Computed values

| compound | space group | case | method | result |
|---|---|---|---|---|
| InCuGa2O4 | C2/m | neutral In vacancy (VIn), 32-atom supercell | HSE06 | mean density of states in a window of roughly ±0.4 eV centred on E_F 0.071 states/eV per atom |
| Pd5InGe | P4/mmm | Li at the Pd position (LiPd) (12-fold site), 1/20 substitution | r2SCAN | substitution energy E_sub -0.4 eV |
| Ca2RuZn3 | R-3m | neutral interstitial H atom (H_i), 24-atom supercell | SG4 | mean density of states in a window of roughly ±0.4 eV centred on E_F 0.496 states/eV per atom |
| IrRh2Pt(11-20) surface | R-3m | 6.8 Å slab | vdW-DF-cx | mean density of states in a window of roughly ±0.2 eV centred on E_F 1.623 states/eV per atom |